Computed values

When a surface Mo atom (bonded to 10 Mo, and to Br of the adsorbate; level with the adsorbate-free surface's top heavy atom; one of 3 alike) beside reacted HBr (split into Br (on Mo) and H (on Mo)) on bare Mo(110) (coverage 0.89 per nm²) is calculated with RPBE ΔSCF on r2SCAN+rVV10 geometries (remark: other products may be lower), the Fermi-referenced Mo 3d5/2 XPS binding energy calibrated to a single measured peak is 227.70 eV and the Mo 3d5/2 chemical shift referenced to the substrate's own Mo 3d5/2 line is -0.19 eV.